First-principles data

When Cs2MgGeSe4 (I-42m) is calculated with r2SCAN+rVV10, the formation energy is -1.14 eV per atom.

When CsPO3 (caesium metaphosphate) (P21/c) is calculated with HSE06, the net magnetic moment is 0.00 μB per atom.

When ZnSb2O4 (zinc antimonite) (I222) is calculated with r2SCAN+rVV10, the density-of-states mass of the electrons is 1.82 mₑ, the electron mass in the lightest direction is 0.27 mₑ, the electron mass in the heaviest direction is 18.99 mₑ, the electrons' distance to the next band at their edge is 0.56 eV, the density-of-states mass of the holes is 1.92 mₑ and the hole mass in the lightest direction is 0.66 mₑ.

We ran r2SCAN on Cs2TeS2 (Cmc21) and found that its electronic permittivity is 4.73.